Computed values

## SnSSe over HfSe2 (S, Sn and Se planes from the bottom up) at the AbC AcB/AbC BaC midpoint stacking, sites lettered from the bottom, anions in capitals, strained to a common lattice
optB86b-vdW results
remark: not checked against measurements; rough, as the gap is nearly or fully closed
Δφ (electrostatic potential in vacuum, above minus below): 268.2 mV

## a bilayer of ZrSSe (Se-Zr-S from the bottom) on GaSe in AbbA BaC stacking, sites lettered from the bottom, anions in capitals, strained to a common lattice
rev-vdW-DF2 results
remark: not checked against measurements
Δφ (electrostatic potential in vacuum, above minus below): 10.0 mV
rigid-layer shear mode frequency: 11.9 cm⁻¹
rigid-layer LBM frequency: 29.6 cm⁻¹

## bilayer of α-In2Se3-type Al2Se3 (fourfold side down) in AbBcA BaAcB stacking, sites lettered from the bottom, anions in capitals
r2SCAN+rVV10 results
remark: not checked against measurements; rough, as the gap is nearly or fully closed
Δφ (electrostatic potential in vacuum, above minus below): -3820.0 mV
interlayer electron transfer (bottom to top): -1.81 ×10¹² cm⁻²